DFT results

## clean, distorted cubic TaN(100) surface, surface Ta atom (bonded to 5 N, and to N of the adsorbate; 0.6 Å below the adsorbate-free surface's top heavy atom) beside intact adsorbed SiMe3(NHSiMe3), coverage 0.65 per nm²
r2SCAN on r2SCAN+rVV10 geometries results
remark: the thin slab distorts; the surface is metastable, as it has a lower form; at best metastable, as a reacted form is lower
Bader atomic charge q(Ta) in the electronic ground state: 1.90 e
final-state Bader charge of Ta, including the core-hole charge: 1.40 e